Calculated properties

Task: estimate the r²SCAN result for monoclinic Na2MgZrSe4 (P2/m) ((010) in-plane biaxial strain of +0.5%) (remark: without LO-TO splitting).
Answer: highest Γ-point phonon frequency 273 cm⁻¹